At the r2SCAN+rVV10 level, the (112) surface of Sc3AlSi2 (Immm) shows a surface energy γ of 1.51 J/m2.